| Crystal | Space group | Case | Method | Result |
|---|---|---|---|---|
| tetragonal Mn3Fe3Co2Ni4 | P4mm | point defect Pt_Ni (site 1 of 4), 25% Pt | r2SCAN | density of states within about 0.4 eV of the Fermi energy 0.759 states/eV per atom; spin polarization around the Fermi energy -20.51 %; largest local magnetic moment (spin contribution) 3.501 μB |
| Ga3AlN2As2 | Pm | neutral Al vacancy, 32-atom cell | HSE06 | density of states within about 0.4 eV of the Fermi energy 0.113 states/eV per atom |
| triclinic Sc10CoNi | P-1 | - | OFR2 | density of states within about 0.4 eV of the Fermi energy 1.267 states/eV per atom |
| θ-Al2Cu | I4/mcm | point defect Nb_Cu, 6.25% Nb | HSE06 | density of states within about 0.4 eV of the Fermi energy 0.310 states/eV per atom |
| CaLa2Ag5Au | Amm2 | - | r²SCAN+D4+SOC | density of states within about 0.4 eV of the Fermi energy 0.625 states/eV per atom |
| tetragonal MgAgCu2 | I-4m2 | - | HSE06 | density of states within about 0.4 eV of the Fermi energy 0.232 states/eV per atom |
| orthorhombic RbUCuS3 | Cmcm | - | HSE06 | density of states within about 0.4 eV of the Fermi energy 0.000 states/eV per atom; largest local magnetic moment (spin contribution) 1.908 μB |
| tetragonal Nb2RhCo2 | P4/mbm | point defect V_Co^0, 30-atom cell | HSE06 | density of states within about 0.4 eV of the Fermi energy 0.548 states/eV per atom |
| delafossite PtCoO2 | - | - | MS1 | density of states within about 0.4 eV of the Fermi energy 0.166 states/eV per atom |
| hexagonal Ti4GaAlN2 | P-6m2 | point defect O_i^0, 32-atom cell | TM | density of states within about 0.4 eV of the Fermi energy 0.416 states/eV per atom |
| Mg2Ga9Al | P4/mmm | - | optB86b-vdW | density of states within about 0.4 eV of the Fermi energy 0.375 states/eV per atom |
| tetragonal CoPtNi6 | P4/mmm | point defect V_Pt^0, 32-atom cell | r2SCAN | density of states within about 0.4 eV of the Fermi energy 1.089 states/eV per atom; spin polarization around the Fermi energy -72.87 %; total magnetic moment per cell 26.3 μB; largest local magnetic moment (spin contribution) 2.052 μB |
| tetragonal CaAuGa6 | P4/mmm | point defect Cd_Au, 1 in 4 | r²SCAN+SOC | density of states within about 0.4 eV of the Fermi energy 0.271 states/eV per atom |
| monoclinic In6AlP3As4 | Cm | point defect Sn_As (site 4 of 4), 1 in 12 | PBEsol | density of states within about 0.4 eV of the Fermi energy 0.434 states/eV per atom |
| hexagonal dihafnium sulfide (Hf2S) | P63/mmc | point defect Mn_Hf, 1 in 16 | PBEsol | density of states within about 0.4 eV of the Fermi energy 0.462 states/eV per atom; spin polarization around the Fermi energy 7.90 %; total magnetic moment per cell 4.355 μB; largest local magnetic moment (spin contribution) 3.605 μB |
| tetragonal Sc4IrZn3 | P4/mmm | point defect Sc_Zn^0 (site 1 of 3), 32-atom cell | PBEsol | density of states within about 0.4 eV of the Fermi energy 0.858 states/eV per atom |